PBEsol gives LaTaO4 in C2/m a formation energy of -3.2 eV/atom.
PBEsol predicts that BaLaO in P4/nmm (remark: doubtful: it relaxed to a cell whose proportions differ from the given one's by over 8%) has a formation energy of -1.8 eV/atom.
LDA predicts that Sc₃Ir₂Cu in P4/mmm has a formation energy of -0.8 eV/atom.
HSEsol predicts that Na₃MnH₆ in R3̄ (-1.2% biaxial strain in the (11-20) plane) has a volume of 10 Å³/atom.
HSE06 predicts that SrAu₂GeS₂Se₂ in C2 (on the lattice of SrAg2GeS2Se2) has a calculated band gap of 0.6 eV.
GFN1-xTB (tight binding) predicts that GeSiC in Imm2 (-3% uniaxial strain along [100]) (remark: without LO-TO splitting) has a highest zone-center phonon frequency of 604 cm-1.
HSE06 gives In₂AlPSb₂ in Cm (at 2 GPa) a lattice constant a of 14.28 Å, a lattice constant b of 4.338 Å, a lattice constant c of 6.123 Å, a density of 5.128 g/cm³, a mean distance to the nearest neighbour of 2.514 Å and a shortest distance from Sb to its first shell of neighbours of 2.641 Å.
PBEsol predicts that La₅C in R3̄m has a bulk modulus of 31 GPa.
PBEsol predicts that NaSrGaF₆ in P312 has a bulk modulus of 57 GPa.
r²SCAN+D3(BJ) predicts that Na₂AsPS₄ in P1 (+2% uniaxial strain along [001]) has a volume of 23 Å³/atom.
HSE06 predicts that ordered Ta₁.₅Nb₀.₅Co in Fmm2 has a volume of 15 Å³/atom.
N12 gives Cu₅Ag in P2/m a density of states within about 0.4 eV of the Fermi level of 0.291 states/eV per atom.
r2SCAN gives rock-salt SrO in Fm-3m a calculated band gap of 3.8 eV. Measurements on it find a band gap of 5.7 eV.
PET-OMat-S (machine-learned potential) predicts that ordered Mg₀.₇₅Cd₀.₂₅Te₀.₂₅S₀.₇₅ in R3m has a volume of 26 Å³/atom.
PET-MAD-S 1.6 (machine-learned potential) predicts that MgYZn2 in Fm-3m has a formation energy of -0.4 eV/atom.
PBEsol predicts that In₂GaP₃ in Cmc2₁ has a mean electron effective mass of 0.07 m_e.
HSE06 gives ordered In₀.₅Ga₀.₂₅Al₀.₂₅As₀.₇₅P₀.₂₅ in Cm (+1% biaxial strain in the (001) plane) (remark: without LO-TO splitting) a highest zone-center phonon frequency of 349 cm-1.
HSE12s gives CaMg2Al2 in I4/mmm (remark: without LO-TO splitting) a highest zone-center phonon frequency of 358 cm-1.
r²SCAN+D3(BJ)-ATM gives orthorhombic perovskite KNbO₃ (+1.12% shear strain between [001] and [100]) a lowest optical phonon at the zone centre (negative if imaginary) of 118.4 cm⁻¹, a mean electronic relative permittivity of 4.924 and a long-wavelength refractive index (mean over directions) of 2.219. In the lab, unstrained KNbO3 (Amm2) shows an electronic permittivity of 4.69 and a refractive index of 2.3.
LDA gives MgCo in P4/mmm a net magnetic moment of 0.5 μB/atom.
PBEsol gives Cs₂LiInI₄ in P2/m a mean electron effective mass of 0.51 m_e.
PBEsol gives Fe₃GaSb₂ in P6/mmm a bulk modulus of 130 GPa.
PBEsol gives δ-Pd2Al3 in P-3m1 a volume of 16 Å³/atom.
vdW-DF gives HfAg2In in P2/m a density of states within about 0.2 eV of the Fermi level of 0.492 states/eV per atom and a mean Fermi velocity of 5.233 10⁵ m/s.
r2SCAN gives PtZn₅ in P2/m a density of states within about 0.4 eV of the Fermi level of 0.241 states/eV per atom and a highest zone-centre vibration of the computed cell of 211.5 cm⁻¹.
GFN1-xTB (tight binding) predicts that ordered InP₀.₅As₀.₅ in P3m1 (-1.2% biaxial strain in the (0001) plane) has a lowest optical phonon at the zone centre (negative if imaginary) of 18.40 cm⁻¹.
HSE06 gives PdCu₇ in Fm3̄m a lowest optical phonon at the zone centre (negative if imaginary) of 100.2 cm⁻¹.
r²SCAN+D3(BJ) predicts that TaV₂S₅Se in P3m1 has a net magnetic moment of 0.3 μB/atom.
r²SCAN+D3(BJ) gives Ba₄RhAsBrCl in P2/m (+2% uniaxial strain along [010]) (remark: doubtful) a mean electronic relative permittivity of 6.472 and a long-wavelength refractive index (mean over directions) of 2.544.
PBEsol predicts that In2AlN3 in P-3m1 (at 6 GPa) has a volume of 11 Å³/atom.
PBEsol predicts that YCo₄Sn in Cmmm has a volume of 15 Å³/atom.
r2SCAN gives NbMoSi₂C₄ in P3m1 (at 4 GPa) a lowest optical phonon at the zone centre (negative if imaginary) of 78.78 cm⁻¹.